As₄In₇PSb₂ in R3m, neutral missing In atom (site 7 of 7), 42-atom simulation cell
functional: BEEF-vdW
remark: doubtful: the moment doesn't fit the electron count, so bands are partly filled on this k-mesh
net spin moment of the cell: 1.567 μB
largest spin moment on one atom: 0.305 μB